Within LC-ωPBE-D3(BJ)/SMD//B3LYP-D4, the aqueous cleavage of the Si-N bond of SiF3-NHSi(CH3)3 (a cluster model of SiCN) by HF (3 further explicit waters, etchant at 1 mol/L, associative path) (remark: this method missed its lab check) is found to have a TS4 free energy referenced to the infinitely separated reactants (Si–N bond rupture and H transfer, 25 °C) of 16.2 kJ/mol and a ΔG(separated reactants → product complex) at 25 °C of -75.6 kJ/mol.